Computed values

Q: What does M06-SX give for monoclinic nickel diphosphide (biaxial ε_∥ = +1.5%, (010) plane) (remark: doubtful: the k-points may have missed a band edge, or a crossing of bands)?
A: The calculated minimum direct band gap is 2.048 eV.
Experimentally, unstrained NiP2 (C2/c) has an optical gap of 0.73 eV (298 K).

Task: estimate the vdW-DF2 result for Y4N3 [I4/mmm].
Answer: enthalpy of formation -1.5 eV per atom